First-principles data

Q: What does r2SCAN+rVV10 give for wurtzite ZnS with Mg on 4.17% of the cation sites (stress-free, one quasi-random Zn46Mg2S48 cell, lowest unconstrained path found for polarization reversal in 48 formula units)?
A: The volume per cation at the transition state is 39.95 Å3, the c/a (TS) is 1.645 and the theoretical VBM–CBM gap (at the transition state) is 2.80 eV.

Task: estimate the rev-vdW-DF2 result for Ti substituting for Ni at the coincidence interface of NiAl(110) with two sheets of graphene (one solute atom per 1.04 nm², matched at 9:20 surface cells, rotated by 30°, graphene strained by 0.8% and -1.2%) (remark: not checked against measurements; an idealized interface, with no sites tried inside the graphene; the solute relaxes over 1 Å off that site).
Answer: lowest segregation energy, referenced to a substitutional site in bulk NiAl (negative values favour segregation) -1.29 eV

Task: estimate the DD-PBE0 on HSE06 geometries result for a chlorine atom occupying an oxygen lattice site next to a native oxygen interstitial in alpha-Al<sub>2</sub>O<sub>3</sub> in R-3c (charge 0, spin 1/2, about C1 symmetry, nucleus: Al with 4 O at 1.77 to 1.85 Å and 1 Cl at 2.28 Å, 2.93 Å from the atom with the most spin) (remark: this charge is never the stable one).
Answer: aluminum-27 nuclear quadrupole coupling eQV_zz/h 14.8 MHz and integrated spin magnetization in the atom's Voronoi volume -0.004 electrons

Q: What does optB88-vdW//rev-vdW-DF2 give for cyclo[C(CH<sub>2</sub>CH<sub>3</sub>)CH<sub>2</sub>CH<sub>2</sub>CHCH](ads) → EtCpH(ads) + H(ads) on iridium(100) (EtCpH: 1-ethylcyclopentadiene) (remark: the same calculation in rev-vdW-DF2 missed its lab check)?
A: The reaction barrier measured from the adsorbed reactant is 0.16 eV.

Task: estimate the LDA result for zincblende Al<sub>0.75</sub>Sc<sub>0.25</sub>N containing substitutional Ti (8.33 at.%, cation basis) and C (8.33 at.%, anion basis) (fully relaxed, single Al<sub>32</sub>Sc<sub>12</sub>Ti<sub>4</sub>C<sub>4</sub>N<sub>44</sub> SQS) (remark: not checked against measurements).
Answer: lattice parameter a 4.488 Å

Q: What does HSE06-D3(BJ)//r2SCAN+rVV10 give for the etch step (*Si)SiF3 + Br(g) → *Si• + SiBrF3(g) (Br• breaking the last Si-Si back bond; once the site has reacted with 2 F2) on F-terminated Si(100)-(2×1), one F per dimer atom (surface unit cell of 1.18 nm²) (remark: not checked against measurements; its electronic state is in doubt)?
A: The product desorption energy is 0.50 eV.

Task: estimate the HSE06 result for a titanium atom occupying a magnesium lattice site in normal spinel MgAl<sub>2</sub>O<sub>4</sub> (chemical potentials referenced to the elemental phases) (remark: a hybrid suits this metal reservoir poorly; not checked against measurements).
Answer: defect formation enthalpy with the Fermi energy at midgap 0.17 eV, favoured charge state with the Fermi energy at the middle of the band gap 2 e, formation energy at the VBM for charge state +2 -7.01 eV, formation energy at the VBM for charge state +1 -3.42 eV and formation energy at the VBM for charge state 0 1.87 eV

Task: estimate the HSE06 result for Li on Ga's site next to a vacancy of O in β-Ga2O3 in C2/m (charge -1, spin 1/2, on the O site with 3 Ga at a mean 1.91 Å and the Ga site with 6 O at a mean 2.00 Å, about C1 symmetry, nucleus: O with 3 Ga at 1.84 to 1.95 Å, 3.53 Å from the atom with the most spin) (remark: this charge is never the stable one).
Answer: ¹⁷O A-tensor eigenvalue of smallest magnitude -10.8 MHz, intermediate-magnitude principal value of the ¹⁷O hyperfine tensor -10.9 MHz, ¹⁷O A-tensor eigenvalue of largest magnitude -17.8 MHz and core spin-polarisation contribution to A<sub>iso</sub>(¹⁷O) 1.48 MHz

Q: What does LAK on r2SCAN geometries give for an O atom (bonded to 1 Ga and 2 Zn; to 1 In, 1 Ga and 2 Zn without the defect; 3.24 Å from the defect) at interstitial H (charge -1; as a hydroxyl; nearest metals Ga at 2.4 Å, Zn at 2.6 Å, In at 3.0 Å, Ga at 3.1 Å and Ga at 3.5 Å) in amorphous mixed oxide of indium, gallium and zinc in the atomic proportions 1:2:1 (remark: such values missed their lab check; a learned potential made the glass; it may ionize in a larger cell; metals trap two of the electrons, and in HSE06 such forms are almost never as stable as charge +1)?
A: The nuclear quadrupole coupling constant C_Q of ¹⁷O is 5.25 MHz.

Q: What does LAK on r2SCAN geometries give for an O atom (bonded to 3 In and 1 Zn at 2.02 to 2.28 Å) in amorphous mixed oxide of indium, gallium and zinc in the atomic proportions 4:1:1 (defect-free, melt-quenched sample 6) (remark: such values missed their lab check; a learned potential made the glass)?
A: The nuclear quadrupole coupling constant C_Q of ¹⁷O is 2.51 MHz.

Q: What does HSE06 give for a substitutional aluminum impurity next to a substitutional nitrogen impurity in diamond-cubic Ge in Fd-3m (at the measured lattice, charge -1, spin 1/2, about Cs symmetry, nucleus: Ge with 4 Ge at 2.45 Å, 4.05 Å from the atom with the most spin, mean of 2 alike) (remark: this charge is never the stable one)?
A: The integrated spin magnetization in the atom's Voronoi volume is 0.036 electrons, the PAW-sphere s spin population of the atom is 0.004 electrons, the l = 1 component of the spin population in the atom's PAW sphere is 0.016 electrons and the integrated d spin density inside the atomic PAW sphere is 0.001 electrons.

Task: estimate the rev-vdW-DF2 on r2SCAN+rVV10 geometries result for one Ne atom in La<sub>2</sub>Si<sub>2</sub>O<sub>7</sub> (amorphous) (guest in the most stable position of one cell, its centre 2.91 Å from the nearest atom of the empty glass, nearest guest–host pair Ne–O at 2.92 Å) (remark: not checked against measurements; a learned potential made the glass; a structure isn't fully relaxed).
Answer: incorporation energy relative to the isolated gas species (negative if bound) -0.08 eV

Task: estimate the binary-encounter-Bethe (BEB) theory on Hartree-Fock orbitals with an ωB97M-V threshold result for gaseous Pt(OH)(acac) (name: (acetylacetonato)(hydroxo)platinum) (remark: not checked against measurements).
Answer: total electron-impact ionization cross section Q<sub>ion</sub>(70 eV) 20.8 Å², total electron-impact ionization cross section Q<sub>ion</sub>(100 eV) 20.9 Å², total electron-impact ionization cross section Q<sub>ion</sub>(200 eV) 17.4 Å², total electron-impact ionization cross section Q<sub>ion</sub>(500 eV) 10.6 Å² and total electron-impact ionization cross section Q<sub>ion</sub>(1000 eV) 6.54 Å²

Task: estimate the ωB97M-V//ωB97X-D3(BJ) result for the gas-phase dissociation Pt(MeCp)Me2(NH2)⁻ (rearranged) → Pt(MeCp)Me2⁻ + NH2 (remark: not checked against measurements).
Answer: dissociation energy D_0 1.48 eV

Task: estimate the r2SCAN on r2SCAN+rVV10 geometries result for an O atom (bonded to H and Si, and to Mo of the surface) of intact adsorbed SiMe3(OH) on clean Mo(110) (at a coverage of 0.89/nm²).
Answer: initial-state Bader charge of O (no core hole) -1.49 e, Bader charge of O with the core hole (hole charge included) -1.06 e and Bader electrons gained by the adsorbate upon core-hole creation (overestimates the charge transfer) 0.47

Task: estimate the PBEsol on r2SCAN geometries result for gold diffusion via vacancies in orthorhombic RhSi in Pnma (Rh-site species + V_Rh pair, cell setting with b < a < c) (remark: not checked against measurements; an upper bound; activation energies built on it missed their lab check).
Answer: energy barrier for migration parallel to [010] 3.14 eV, upper bound on the migration barrier within the (001) plane 3.30 eV and highest transition-state energy among the impurity hops, referenced to the ground-state impurity–vacancy complex 2.65 eV

Task: estimate the B3LYP-D4/C-PCM result for the intermediate in the aqueous cleavage of the Si-H bond of Si(OSiH3)2(SiH3)-H (a cluster model of silicon's native oxide) by water (helped by NH3) (3 further explicit waters, etchant at 1 mol/L, associative path; at this point: adduct).
Answer: Si–H distance to the leaving group 1.499 Å

Q: What does HSE06 give for a hafnium atom occupying an aluminum lattice site next to a hafnium atom occupying an aluminum lattice site in wurtzite AlN (charge 0, spin 1, about Cs symmetry, nucleus: Al with 4 N at 1.80 to 1.90 Å, 3.28 Å from the atom with the most spin) (remark: the ground state is unsure; the isotropic part lacks core polarization)?
A: The ²⁷Al isotropic hyperfine coupling constant is 35.9 MHz and the ²⁷Al dipolar hyperfine coupling b (A<sub>∥</sub> = a<sub>iso</sub> + 2b) is 2.03 MHz.

Q: What does transition-state theory on rev-vdW-DF2//r2SCAN+rVV10 give for the reaction PHC(CH3)3* → PH* + H* + CH2C(CH3)2(g) (β-hydride elimination; the group's β H atom goes to a surface P atom that is bonded to its site) at two bonded surface atoms (Ga-PHC(CH3)3 and P-H) on otherwise clean GaP(110) surface (surface cell area 1.25 nm²) (remark: not checked against measurements)?
A: The base-10 logarithm of the barrier-crossing rate constant in s⁻¹ at 400 °C is -5.7, the base-10 logarithm of the barrier-crossing rate constant in s⁻¹ at 550 °C is -2.2 and the base-10 logarithm of the barrier-crossing rate constant in s⁻¹ at 700 °C is 0.2.

Task: estimate the LAK on r2SCAN geometries result for a Zn atom (bonded to 4 O; 3.19 Å from the defect) at an O vacancy (charge +2; the missing O was bonded to 5 Zn; nearest metals Zn at 2.3 Å, Zn at 2.3 Å, Zn at 2.4 Å, Zn at 2.6 Å and Zn at 2.7 Å) in amorphous gallium zinc oxide with an atomic Ga:Zn ratio of 1:5 (remark: such values missed their lab check; a learned potential made the glass; includes a lasting rearrangement of the glass).
Answer: nuclear quadrupole coupling constant C_Q of ⁶⁷Zn 31.6 MHz

Q: What does binary-encounter-Bethe (BEB) theory on G0W0 levels//ωB97X-D3(BJ) give for gaseous Ga(NMe2) (name: (dimethylamido)gallium) (remark: not checked against measurements)?
A: The total electron-impact ionization cross section Q<sub>ion</sub>(10 eV) is 0.564 Å², the total electron-impact ionization cross section Q<sub>ion</sub>(12 eV) is 1.28 Å², the total electron-impact ionization cross section Q<sub>ion</sub>(15 eV) is 2.55 Å², the total electron-impact ionization cross section Q<sub>ion</sub>(20 eV) is 5.17 Å², the total electron-impact ionization cross section Q<sub>ion</sub>(30 eV) is 8.77 Å² and the total electron-impact ionization cross section Q<sub>ion</sub>(50 eV) is 11.7 Å².

Q: What does ωB97M-V/C-PCM//B3LYP-D4 give for Si(GeH<sub>3</sub>)(OH)<sub>2</sub>–GeH<sub>3</sub> + H2O (aqueous Si–Ge cleavage, SiGe cluster model) (microsolvated by 2 additional waters, in pure water, associative channel) (remark: this method missed its lab check; ωB97M-V's barriers for Ge and SiGe are far above those from measured etch rates)?
A: The free energy of activation ΔG<sub>act</sub> (25 °C, max. rise from reactants or any prior minimum) is 84.6 kJ mol⁻¹ and the log10 of the Eyring rate constant per bond (s⁻¹) in pure water at 25 °C is -2.0.

Task: estimate the LAK on r2SCAN geometries result for an O atom (bonded to 2 Ga and 1 Zn; 3.47 Å from the defect) at interstitial H (charge -1; as H on metal; nearest metals Ga at 1.5 Å, Zn at 2.1 Å, Ga at 2.7 Å, Zn at 2.9 Å and Ga at 3.1 Å) in amorphous Ga-Zn oxide (Ga:Zn = 1:1) (remark: such values missed their lab check; a learned potential made the glass; usually not the lowest form at this charge).
Answer: nuclear quadrupole coupling constant C_Q of ¹⁷O 5.59 MHz

Task: estimate the rev-vdW-DF2 result for the band of the bend of OH bonded to two Hf (the higher in wavenumber of 2 such; one mode per cell) at the reacting site after the step Hf-O-H* + HfCl4 → Hf-O-HfCl3* + HCl (earlier: HfCl4 binds at O-H and loses Cl as HCl, then H2O replaces the grafted group's Cl with OH, releasing HCl (three times)) on α-cristobalite SiO<sub>2</sub>(101) slab bearing 4.9 single silanols (≡Si-OH) per square nanometer of surface (1.6 nm² supercell) (remark: not checked against measurements; the product may have lower forms).
Answer: absolute IR intensity A per cell (E-field perpendicular to the surface) 35 km/mol

Q: What does one-shot HSE06 on r2SCAN+rVV10 orbitals and geometries give for a free-standing 4-cation-layer film of hexagonal P-3m1 La<sub>2</sub>O<sub>3</sub> with (0001) faces (p(2×2), 3 NH on O sites on each face per 53 Å² cell, hkl on a = 3.9, b = 3.9, c = 6.1 Å) (remark: this method missed its lab check; sensitive to the arrangement of H; the k-mesh can miss a band edge)?
A: The ionization energy from the bulk VBM averaged over both surfaces is 6.18 eV.

Task: estimate the RPBE on rescaled r2SCAN geometries result for an unsupported 0.22-nm-thick nanosheet with (0001) faces, made of hexagonal TaSi<sub>2</sub> in P6<sub>2</sub>22 (1-atomic-layer slab, [11-20] transport direction, 300 K) (remark: not checked against measurements; the relaxation wasn't fully converged).
Answer: width-normalised ballistic conductance for a chemical potential shift of -0.2 eV 5.55 G₀/nm, width-normalised ballistic conductance for a chemical potential shift of -0.1 eV 5.82 G₀/nm, width-normalised ballistic conductance for a chemical potential shift of +0.1 eV 5.04 G₀/nm and width-normalised ballistic conductance for a chemical potential shift of +0.2 eV 4.36 G₀/nm

Task: estimate the HSE06 ΔSCF on r2SCAN geometries result for an aluminum atom occupying an indium lattice site next to a tungsten atom occupying an indium lattice site in bixbyite In<sub>2</sub>O<sub>3</sub> in Ia-3 (charge +3, on the In site with 6 O at 2.13 to 2.23 Å, atom: O with 1 Al at 2.00 Å, 1 W at 2.09 Å, 2 In at 2.33 to 2.40 Å and 1 O at 2.55 Å, 2.0 Å from the defect) (remark: such values missed their lab check).
Answer: O 1s XPS chemical shift relative to the defect-free host 1.40 eV

Q: What does DD-PBE0 on HSE06 geometries give for C on O's site next to Sr on Zr's site in monoclinic ZrO2 in P21/c (charge -1, spin 1/2, on the O site with 3 Zr at a mean 2.09 Å, about C1 symmetry, nucleus: Zr with 6 O at 2.04 to 2.32 Å and 1 C at 2.27 Å, 2.27 Å from the atom with the most spin)?
A: The integrated spin magnetization in the atom's Voronoi volume is 0.015 electrons.

Q: What does r2SCAN+rVV10 give for the reaction 1/2 Br2(g) → Br(surface) on initially clean Rh(111) after adsorption of 1.3 Br atoms per nm² (surface unit cell of 0.75 nm²) (remark: this method missed its lab check; its electronic state is in doubt; r2SCAN+rVV10's magnetism here may be an artefact)?
A: The mean energy change of the reaction on going from zero to this coverage is -2.42 eV.

Task: estimate the HISS result for Be on Ga's site next to a vacancy of Ga in zinc-blende GaAs in F-43m (net spin 0 μB at charge 0 and 1 μB at charge -1, in a metastable form at charge -1) (remark: the same atoms are lower as another defect; the spin is unsure; may be a broken-symmetry spin state; other motions may carry the capture; such barriers missed their lab check, and real ones can be far lower).
Answer: E<sub>b</sub> (Marcus), electron capture, q = 0 0.77 eV

Task: estimate the r2SCAN result for a Ge vacancy near the interface of SiO2 on Si0.75Ge0.25(110) strained to Si (2.9 Å into the Si0.75Ge0.25 from interface 1, at a site bonded to 1 Ge + 3 Si, Fermi level at the VBM of Si0.75Ge0.25, against Ge) (remark: one site in one model; a nearby site is lower; a lower state of another sort isn't counted; not checked against measurements).
Answer: defect formation energy in charge state +1 3.72 eV

Task: estimate the PBEsol on r2SCAN+rVV10 geometries result for an isolated slab with 6 metal-atom layers built from bulk P21/c HfO<sub>2</sub> in the (111) orientation (bare, defects per 49 Å²: 2 Y on Hf and 1 V_O, dopant position: cation layer 1 (surface)) (remark: not checked against measurements).
Answer: E<sub>sol</sub> (from bixbyite Y<sub>2</sub>O<sub>3</sub>, releasing m-HfO<sub>2</sub>) -0.239 eV per Y and change in vacuum-level discontinuity on dopant incorporation (surface near the dopants minus remote surface) -0.31 eV